SiS2 [I213] by r²SCAN -> total magnetic moment per atom 0.0 μB per atom
Ni2PtSb [I4/mmm] by r²SCAN (remark: the magnetic order is undecided) -> total magnetic moment per atom 0.0 μB per atom
BaPbHfTiS6 [P21/m] by r²SCAN -> total magnetic moment per atom 0.0 μB per atom
TaVP4 [Cm] by r²SCAN -> total magnetic moment per atom 0.0 μB per atom
AcAs [Fm-3m] by HSEsol -> total magnetic moment per atom 0.0 μB per atom
tetragonal Ba2YCu3O6 by r2SCAN+U -> total magnetic moment per atom 0.0 μB per atom
Sc2V11Ni3 [P4/mmm] by GGA-PBEsol -> total magnetic moment per atom 0.0 μB per atom
AuSbTe [P-1] by r2SCAN+rVV10 -> total magnetic moment per atom 0.0 μB per atom
W2SiAs [P-6m2] by r²SCAN -> total magnetic moment per atom 0.0 μB per atom
Fe9Te8 [Fm-3m] by r²SCAN (remark: the magnetic order is undecided) -> total magnetic moment per atom 0.0 μB per atom
Mo4Te5Se3 [Cm] by r2SCAN+rVV10 -> total magnetic moment per atom 0.0 μB per atom
Y5N3S2 [R-3m] by r²SCAN -> total magnetic moment per atom 0.0 μB per atom
Be2GeO4 [I-4] by r²SCAN -> total magnetic moment per atom 0.0 μB per atom
Sc2HfIr4Al [R-3m] by GGA-PBEsol -> total magnetic moment per atom 0.0 μB per atom
Cs2AlOHF5 [P21/c] by r2SCAN+rVV10 -> total magnetic moment per atom 0.0 μB per atom
La2GaAlO6 [R-3] by HSE -> total magnetic moment per atom 0.0 μB per atom
Sr2BeSi2O7 [P-421m] by r²SCAN -> total magnetic moment per atom 0.0 μB per atom
SrB2O4 [Pccn] by r2SCAN0 -> total magnetic moment per atom 0.0 μB per atom
GaV2O4F [C2/m] by r2SCAN+U -> total magnetic moment per atom 0.0 μB per atom
AuScS2 [R-3m] by r2SCANh -> total magnetic moment per atom 0.0 μB per atom
Ge2TeI2 [R-3m] by r2SCAN+rVV10 -> total magnetic moment per atom 0.0 μB per atom
LaWB4 [Pbam] by r²SCAN -> total magnetic moment per atom 0.0 μB per atom
YAG (Y3Al5O12) [Ia-3d] by r²SCAN -> total magnetic moment per atom 0.0 μB per atom
A15 Nb3Ge [Pm-3n] by r²SCAN (remark: the magnetic order is undecided) -> total magnetic moment per atom 0.1 μB per atom